DFT results

r²SCAN predicts that Y2PdGe2 (C2/m) has a resistivity times mean free path along worst axis of 37.8 ×10⁻¹⁶ Ω m² and a spin polarisation of current of 8 %.
r²SCAN predicts that AuPd2ScZn2 (P-3m1, trigonal) has a resistivity times mean free path along worst axis of 9.96 ×10⁻¹⁶ Ω m².
r²SCAN gives Pd2CuZn3Al3 (P-62m) a resistivity times mean free path along worst axis of 16.6 ×10⁻¹⁶ Ω m².
r²SCAN predicts that Mg3Rh2Y3Zn (P-62m, hexagonal) has a resistivity times mean free path along worst axis of 29.9 ×10⁻¹⁶ Ω m².
r²SCAN gives Sc8CTe3Se3 (R-3m) a resistivity times mean free path along worst axis of 47.7 ×10⁻¹⁶ Ω m².
r²SCAN gives CaCu (Cmcm) a resistivity times mean free path along worst axis of 20.3 ×10⁻¹⁶ Ω m².
r²SCAN predicts that La2NiZn5 (Cmcm, orthorhombic) has a resistivity times mean free path along worst axis of 27.1 ×10⁻¹⁶ Ω m².
r²SCAN gives Nb6Ru5Ir (Cm) a resistivity times mean free path along worst axis of 27.2 ×10⁻¹⁶ Ω m².